{"formula": "Mg2NbN3", "sg": "C2/c", "xc": "HSE", "calculated band gap [eV]": 2.32}